Hf₂TiNi in P4mm, #99 / mBEEF / formation energy -0.21 eV/atom
Mg2Lu3In in P-3m1 / LDA / formation energy -0.20 eV/atom
TaNbCN in P6̄m2, #187 / SevenNet-0 (machine-learned potential) / formation energy -0.58 eV/atom
ordered AlAs₀.₆Sb₀.₄ in R3m, #160 / r2SCAN / formation energy -0.44 eV/atom
MgY2HfO6 in R3 / SevenNet-0 (machine-learned potential) / formation energy -3.39 eV/atom
Ti₂NbAl₃ in P3̄m1, #164 / HSE06 (remark: doubtful: it includes the strain energy of another functional's geometry) / formation energy -0.31 eV/atom
Ca₂AuN in R3̄m, #166 / LAK (remark: doubtful: it includes the strain energy of another functional's geometry) / formation energy -0.96 eV/atom
CuAuGa₂S₄ in I4̄, #82 / r²SCAN+rVV10 (remark: doubtful: it includes the strain energy of another functional's geometry) / formation energy -0.62 eV/atom
BaCaCuIn in R3m, #160 / r2SCAN / formation energy -0.23 eV/atom
K4SiCN4 in C2/m / PBEsol / formation energy -0.30 eV/atom
BaAuSn3 in I4mm / HSE06 / formation energy -0.54 eV/atom
ordered CdBeS₁.₅Se₀.₅ in R3m, #160 / r2SCAN / formation energy -0.84 eV/atom
Cr₂Fe₃CoGa₂C₂ in Fmmm, #69 / SevenNet-0 (machine-learned potential) / formation energy -0.15 eV/atom
Ag4SnSb in P4/mmm / LDA / formation energy 0.08 eV/atom
Rb₂K₂BeAsP in R3m, #160 / TM / formation energy -0.37 eV/atom
Ti₄Cu in I4/m, #87 / AM05 (remark: doubtful: it includes the strain energy of another functional's geometry) / formation energy 0.01 eV/atom